Simulation summary

Within r²SCAN, rhombohedral Ca₄Pd₂AgAu (R3̄m) is found to have a unscreened plasma energy of free electrons of 5.49 eV, a lowest plasmon of 9.73 eV, a plasmonic quality −ε1/ε2 at 633 nm of 1.4, a sunlight absorbed by an opaque piece of 32 %, a daylight through a 10 nm film of 48 % and a width of hyperbolic range of 0.00 eV.
trigonal ScPd₂Ga₂Sn (P3̄m1) was studied in r²SCAN, where its unscreened plasma energy of free electrons equals 5.59 eV, its least unscreened plasma energy over polarisations equals 5.14 eV, its lowest plasmon equals 12.60 eV, its plasmonic quality −ε1/ε2 at 633 nm equals 0.47, its sunlight absorbed by an opaque piece equals 35 % and its daylight through a 10 nm film equals 28 %.
Within r²SCAN, Sr2Pt4As2P (I-4m2) is found to have a unscreened plasma energy of free electrons of 2.80 eV, a least unscreened plasma energy over polarisations of 1.57 eV, a lowest plasmon of 14.12 eV, a sunlight absorbed by an opaque piece of 50 %, a daylight through a 10 nm film of 36 % and a width of hyperbolic range of 0.03 eV.
Within r²SCAN, tetragonal Pd₉Ge₂Bi (P4/mmm) is found to have a unscreened plasma energy of free electrons of 2.93 eV, a least unscreened plasma energy over polarisations of 2.47 eV, a lowest plasmon of 14.17 eV, a plasmonic quality −ε1/ε2 at 633 nm of 0.19, a sunlight absorbed by an opaque piece of 37 % and a daylight through a 10 nm film of 12 %.
Within r²SCAN, Cu3TiTe2S2 (Cmm2) is found to have a unscreened plasma energy of free electrons of 2.24 eV, a least unscreened plasma energy over polarisations of 1.09 eV, a lowest plasmon of 17.44 eV, a sunlight absorbed by an opaque piece of 68 %, a daylight through a 10 nm film of 53 % and a width of hyperbolic range of 0.67 eV.
orthorhombic AuIn (Cmcm) was studied in r²SCAN, where its unscreened plasma energy of free electrons equals 7.66 eV, its least unscreened plasma energy over polarisations equals 7.24 eV, its lowest plasmon equals 11.32 eV, its plasmonic quality −ε1/ε2 at 633 nm equals 0.99, its sunlight absorbed by an opaque piece equals 20 % and its daylight through a 10 nm film equals 16 %.
Within r²SCAN, cubic SrLa₃Ru (Pm3̄m) is found to have a unscreened plasma energy of free electrons of 2.91 eV, a lowest plasmon of 9.52 eV, a sunlight absorbed by an opaque piece of 42 %, a daylight through a 10 nm film of 27 % and a mean interband ε2 from 800 to 2500 nm of 36.
Within r²SCAN, hexagonal mercury (Hg) (P6/mmm) is found to have a unscreened plasma energy of free electrons of 4.36 eV, a least unscreened plasma energy over polarisations of 3.56 eV, a lowest plasmon of 7.53 eV, an interband onset of 0.78 eV, a sunlight absorbed by an opaque piece of 44 % and a daylight through a 10 nm film of 16 %.